optB88-vdW//rev-vdW-DF2 run on dissociation of adsorbed CCHCHCHC to adsorbed CHCHCHC and C on the Rh(111) surface with atomic nitrogen preadsorbed at a coverage of 4.0 nm⁻², cell cross-section 1.01 nm^2 (remark: not checked against measurements; the layer rearranges into a higher form than its reference, and a lower one may exist) finished: reaction energy for separately adsorbed reactants and products = 1.15 eV
LAK on r2SCAN geometries run on amorphous In-Ga-O with In:Ga = 3:1, In atom (with a share of the trapped electrons; neighbours O at 2.15, 2.18, 2.21 and 2.29 Å; nearest metal In at 3.12 Å; 3.82 Å from the defect) at interstitial H (charge -1; as a hydroxyl; nearest metals In at 2.6 Å, In at 2.6 Å, In at 3.2 Å, Ga at 3.2 Å and In at 3.3 Å) (remark: such values missed their lab check, which had only other elements; a learned potential made the glass; it may ionize in a larger cell; metals trap two of the electrons, and in HSE06 such forms are almost never as stable as charge +1) finished: ¹¹⁵In nuclear quadrupole coupling constant (C_Q) = 162 MHz, EFG asymmetry parameter η = 0.65
optB88-vdW//rev-vdW-DF2 run on H2 adsorbed on the Si-terminated Mo5Si3(110) surface (remark: the same calculation in rev-vdW-DF2 missed its lab check) finished: chemisorption or physisorption energy (negative if bound) = -0.07 eV
HSE06 on r2SCAN geometries run on amorphous In-Ga oxide (In:Ga = 1:2), H on metal at an O vacancy holding one H (charge -1; with two electrons trapped on metals) (remark: such values missed their lab check, which had only other elements; a learned potential made the glass; some sites may ionize in a larger cell; most sites are probably less stable than at charge +1) finished: mean magnitude of the ²H quadrupolar coupling constant C_Q over 5 sites = 0.071 MHz, ²H C_Q magnitude (min. of 5 sites) = 0.045 MHz, upper end of the range of ²H C_Q magnitudes at 5 sites = 0.086 MHz, SD (1σ) of abs(C_Q) for ²H over 5 sites = 0.020 MHz
transition-state theory on HSE06-D3(BJ)//r2SCAN+rVV10 run on a-SiO2 with a surface OH coverage of 4.1 per nm², reaction [C2H3O2]* + CoCp2 → C5H5* + [C2H3O2]Co(C5H5) (CoCp2 = bis(cyclopentadienyl)cobalt) at a full inhibitor layer of acetic acid (bound by AcOH + OH* → C2H3O2* + H2O; 3.4 per nm²), less one molecule per cell,, 1.45 nm² surface unit cell, gas-phase pressure of 10 Pa (remark: not checked against measurements; a higher saddle may lie on the way; from a constrained structure, not a true saddle; one patch of a glass that a learned potential made; the slab has a lower form; with estimated vibrations) finished: log10 of the forward rate constant from the adsorbed state (s⁻¹) at 250 °C = -11.2
rev-vdW-DF2 run on bare α-Al2O3(0001), ordered monolayer of the carboxylic acid C11H5F17O2 (R-COOH → RCOO* + H*, R = 1H,1H,2H,2H-perfluorodecyl, H* on a surface anion), 2.56 molecules per nm², 1 per cell (remark: not checked against measurements) finished: reaction energy per molecule relative to the uncoated surface and gas-phase molecules (negative = favorable) = -2.89 eV, SAM formation energy per area vs the unfunctionalized surface and gas-phase precursor (favorable when negative) = -7.4 eV/nm²
r2SCAN with HSE06 band edges run on rutile F2Mg [#136], C_{i}, chemical potentials referenced to the elemental phases (remark: a lower state may be missing; not checked against measurements) finished: defect formation energy with EF halfway between the VBM and CBM = 8.38 eV, equilibrium charge state for a mid-gap Fermi level = 0.00 e
PBEsol on r2SCAN+rVV10 geometries run on Hf replacing Al at the 180° (10-10) DW in wurtzite-phase AlN, zigzag IDB* wall, defect charge q = +1, A_wall = 93 Å² per defect, flat-wall switching path (remark: not checked against measurements) finished: barrier to domain-wall motion in the defect-free reference, same wall area = 2.868 eV
r2SCAN-D4/SMD//B3LYP-D4 run on aqueous Si-Si bond oxidation by H2O2 with added NH3 in the SiH2(SiH3)-SiH3 cluster used to model silicon, nonconcerted oxidation, 3 additional explicit H₂O, 1 M preformed etchant complex (remark: this method missed its lab check; the change with temperature is unreliable) finished: log10 of the Eyring rate constant per bond (s⁻¹) at 80 °C and 1 M preassociated etchant = 2.8
rev-vdW-DF2//r2SCAN+rVV10 run on bare Ru(0001), AlCl3 adsorbed on a full inhibitor layer of butanethiol (bound by BuSH → C4H9S* + ½ H2; 5.7 per nm²), less one molecule per cell,, 1.57 nm² cell (remark: not checked against measurements) finished: E_ads of the molecule (negative = bound) = -2.02 eV
unimolecular rate theory on ωB97M(2)//PBE0-D3(BJ) run on gaseous CHCCCH, 10 Pa in 100 Pa of N2 (remark: the same calculation in ωB97M-V missed its lab check on main-group rates; faster routes may be missing) finished: log10 of the upper-bound overall first-order rate of one-step unimolecular decomposition in s⁻¹ at 100 °C = -60.7, log10 of the upper-bound overall first-order rate of one-step unimolecular decomposition in s⁻¹ at 200 °C = -44.2, log10 of the upper-bound overall first-order rate of one-step unimolecular decomposition in s⁻¹ at 300 °C = -33.4, log10 of the upper-bound overall first-order rate of one-step unimolecular decomposition in s⁻¹ at 400 °C = -25.9
PBEsol ΔSCF on r2SCAN geometries run on 4H-CSi, H_{i}-P_{Si}, 4H polytype, charge 0, on the Si site with 4 C at 1.89 to 1.90 Å, atom: C with 3 Si at 1.90 to 1.91 Å and 1 P at 1.98 Å, 2.0 Å from the defect (remark: such values missed their lab check) finished: C 1s binding energy shift with respect to the corresponding site in the pristine bulk = 0.16 eV, C 1s XPS chemical shift vs. the mean of all carbon sites in the defect-free crystal = 0.18 eV
HSE06 on r2SCAN+rVV10 geometries run on antipolar orthorhombic (Pbca) Hf0.5Zr0.5O2 with Si on 6.25% of the cation sites, clamped to the polar phase's (111) plane at +2% biaxial strain, in its own lowest orientation, one quasi-random Hf15Zr15Si2O64 cell (remark: not checked against measurements) finished: energy difference ΔE w.r.t. the monoclinic (m) film = 50.0 meV per formula unit
scalar-relativistic ωB97M-V run on isolated Br⁰–Au⁰ atom pair, lowest-lying state found, classical elastic scattering, repulsive part of the interaction, vs. relative kinetic energy (remark: not checked against measurements) finished: cross section for momentum transfer at an energy of 100 eV = 4.93 Å², cross section for momentum transfer at an energy of 300 eV = 3.25 Å², cross section for momentum transfer at an energy of 1000 eV = 1.87 Å², cross section for momentum transfer at an energy of 3000 eV = 1.03 Å²
r2SCAN with semicore states run on amorphous In-Zn-O with In:Zn = 1:5, Zn atom (bonded to 5 O at 1.97 to 2.40 Å), pristine structure from quench run 2 (remark: such values missed their lab check; a learned potential made the glass) finished: QCC C_Q for Zn-67 = 10.1 MHz
r2SCAN+rVV10 run on clean Cu(111), reaction [C12H28NSi]* + HfCl4 → Cl* + [C12H28NSi]HfCl3* at a full inhibitor layer of (dimethylamino)dimethyl(octyl)silane (bound by SiMe2(nOct)(NMe2) → SiC12H28N* + ½ H2; 1.3 per nm²), simulation cell cross-section 1.48 nm² finished: reacting Hf-N distance at the transition state = 2.15 Å, reacting Hf-Cl distance at the transition state = 3.78 Å, reacting Cl-Cu distance at the transition state = 2.42 Å
B2GP-PLYP-D3(BJ)//ωB97X-D3(BJ) run on dissociative electron capture by gaseous InH3(NH3) to form atomic hydrogen and InH2(NH3)⁻ (a loose cluster of fragments) (remark: not checked against measurements) finished: thermochemical threshold at 0 K = 2.12 eV
DFT-r2SCAN run on dangling-bond center on nitrogen bonded to two silicon atoms in the interfacial region of SiO2 on Si3N4, depth in a-Si3N4 = 6.0 Å, relative to interface 2 (remark: one site in one model; the glass itself may hold the carrier; the same calculation in HSE06 missed its lab check) finished: thermodynamic transition level ε(0/-1) relative to the valence band maximum of amorphous Si3N4 = 0.80 eV
HSE06//r2SCAN+rVV10 run on initially clean InP(110) after adsorption of 1.4 F atoms per nm², reaction F(g) → F(surface), 1.47 nm^2 surface supercell (remark: r2SCAN+rVV10 missed its lab check on metals) finished: integral reaction energy at this coverage, averaged from zero coverage = -3.78 eV
DFT-r2SCAN run on carbon at the Σ7 (321)[-111] symmetric tilt grain boundary in body-centered cubic tungsten, solute coverage of one atom per 0.94 nm² (remark: only its sign was checked against measurements) finished: solute-induced change in the work of separation per solute atom in the Rice-Wang model, lowest-energy site on either fracture surface (negative = embrittling) = 0.12 eV, change in work of separation per area, solute in the most favourable surface site on either side of the fracture = 0.02 J/m2
DFT-r2SCAN run on additional rhodium atom in the amorphous Ti42Si8N50 matrix, initially placed in the largest voids and relaxed, averaged over sites (remark: this method missed its lab check; a learned potential made the glass; single hops understate the barrier to diffusion) finished: min Em (single hop) = 0.94 eV, E_sol at the saddle point of the easiest hop, referenced to bulk Rh = 1.15 eV
DFT-r2SCAN run on amorphous In-Ga-Zn-O (In:Ga:Zn = 1:3:2), Ga atom (bonded to 4 O; 2.10 Å from the defect) at an O vacancy (charge +2; the missing O was bonded to 2 In, 1 Ga and 1 Zn; nearest metals Ga at 2.1 Å, In at 2.3 Å, Zn at 2.5 Å, In at 2.7 Å and Ga at 3.6 Å) (remark: such values missed their lab check; a learned potential made the glass; includes a lasting rearrangement of the glass) finished: nuclear quadrupole coupling constant C_Q of ⁷¹Ga = 20.8 MHz, EFG asymmetry parameter η = 0.55
ωB97M-V//r2SCAN+rVV10 run on amorphous Si3N4, surface groups: 4.3 NH2/nm² + 4.3 NH/nm², reaction N-H* + Hf(OiPr)4 → N-Hf(OiPr)3* + iPrOH (Hf(OiPr)4 = tetraisopropoxohafnium) at a full inhibitor layer of acetic acid (bound by AcOH + NH2* → C2H3O2* + NH3; 4.3 per nm²), simulation cell cross-section 1.16 nm² (remark: not checked against measurements; crowded by its periodic images; its edge-sharing tetrahedra may be unusually reactive; one patch of a glass that a learned potential made; the slab has a lower form) finished: surface reaction barrier starting from the adsorbed state = 1.63 eV
RPBE ΔSCF on r2SCAN+rVV10 geometries run on Ir(111), with a quarter layer of O in fcc hollows (2×2), Ru atom (bonded to H and 10 C) of intact adsorbed Ru(EtCp)2, coverage 0.98 per nm² (remark: not checked against measurements; partly dissociated, with a bond stretched by over 18%; less sure for a transition metal in a compound) finished: core-level Ru 3d5/2 binding-energy shift (relative to Ru bonded to 10 C in gaseous Ru(EtCp)2, after adding the adsorbate-free surface's work function) = 0.76 eV
DFT-r2SCAN run on amorphous HfO2 between TiN(001) electrodes with 5.2 more O per nm², added Mg atom (bonded to 5 O at 1.91 to 2.08 Å; 3.1 Å into the amorphous HfO2 from the electrode's outer plane) at Mg on Hf's site (3.1 Å into the amorphous HfO2 from the electrode's outer plane) in a stack (remark: one small model of the interface; the stack has a lower, rebuilt form) finished: ground-state atoms-in-molecules (AIM) charge on Mg = 1.77 e, number of electrons gained by the core-ionized atom in bands within ~1 eV of EF = 0.00
transition-state theory on r2SCAN-D4//PBE0-D3(BJ) run on gas-phase reaction Ge(hmds)2 + NH3 → Ge(NH2)(hmds) + SiMe3(NHSiMe3), hmds: bis(trimethylsilyl)amido (remark: not checked against measurements; the barrier from the reactants' complex may be much higher) finished: lg(k′/s⁻¹) at 200 °C and 100 Pa coreactant partial pressure, pseudo-first-order = -0.2, lg(k′/s⁻¹) at 300 °C and 100 Pa coreactant partial pressure, pseudo-first-order = 0.1, lg(k′/s⁻¹) at 400 °C and 100 Pa coreactant partial pressure, pseudo-first-order = 0.4
optB88-vdW//r2SCAN+rVV10 run on amorphous HfO2 with 6.7 OH per nm², reaction O-H* + Hf(OtBu)4 → O-Hf(OtBu)3* + tBuOH (Hf(OtBu)4 = tetrakis(tert-butoxo)hafnium) at a full inhibitor layer of aniline (bound by aniline + OH* → C6H6N* + H2O; 4.2 per nm²), less one molecule per cell,, 1.19 nm² cell (remark: not checked against measurements; a surface atom is drawn up, over an unknown barrier; an unconfirmed saddle; one patch of a glass that a learned potential made) finished: transition-state level, with the zero of energy at the separated reactants = -0.09 eV, increase in TS energy caused by the inhibitor, relative to the uninhibited surface, each at its best site = 1.96 eV
HSE06 on r2SCAN+rVV10 geometries run on rock salt Al0.67Sc0.33N with Ti on 18.8% of the cation sites and compensating vacancies on 6.25% of the cation sites, stress-free, one quasi-random Al20Sc16Ti9N48 cell (remark: not checked against measurements) finished: VBM position with the wurtzite VBM as zero, anion-aligned = -0.03 eV, CBM offset from the wurtzite phase with alignment at the anions = -1.15 eV
DFT-HSE06 run on a Si dangling bond (backed by two Si and one Ge) near the interface of nitrided SiO2 on Si0.75Ge0.25(110) strained to Si, 0.7 Å into the Si0.75Ge0.25 from interface 1 (remark: one site in one model; this method failed its lab check on Si and SiC) finished: ε(0/-1) − E_VBM, Si0.75Ge0.25 = 0.68 eV, (0/-1) charge transition level below the CBM of Si0.75Ge0.25 = 0.21 eV, thermodynamic transition level ε(0/-1) relative to the valence band maximum of amorphous SiO2 = 4.45 eV, E_CBM(a-SiO2) − ε(0/-1) = 3.02 eV
B2GP-PLYP-D3(BJ)//ωB97X-D3(BJ) run on gas-phase EI fragmentation GaH(OH2) + e⁻ → [Ga(OH2)]⁺ + H + 2e⁻ (remark: not checked against measurements) finished: thermochemical threshold at 0 K = 7.86 eV
PBEsol ΔSCF on r2SCAN+rVV10 geometries run on (111)-oriented TiN with O on every N site of the next growth layer and H attached to one of every three such O atoms, O atom (bonded to C, and to Ti of the surface) of intact adsorbed benzaldehyde, adsorbed at an areal density of 1.08/nm² (remark: its lab check passed, but had no case like this; an idealized termination; a bond of the surface opens) finished: O 1s BE (vs. EF, one-point calibration to experiment) = 531.18 eV
HSE06 on r2SCAN geometries run on amorphous In-Ga-Zn-O (In:Ga:Zn = 1:1:2), O atom (neighbours Zn at 1.84 Å (which has 3 O), Zn at 1.97 Å (4 O), Zn at 1.98 Å (5 O); 3.31 Å from the defect) at an O vacancy (charge +1; the missing O was bonded to 2 In and 2 Zn; nearest metals Zn at 2.0 Å, In at 2.1 Å, In at 2.3 Å, Zn at 2.4 Å and In at 3.2 Å) (remark: not checked against measurements; a learned potential made the glass; this form is never the stable one in HSE06) finished: A_iso(¹⁷O) = -24.7 MHz, principal ¹⁷O HFCC (smallest in magnitude) = -15.6 MHz, principal value of A(¹⁷O) with the second-largest magnitude = -15.7 MHz, largest-magnitude principal value of the ¹⁷O hyperfine tensor = -42.8 MHz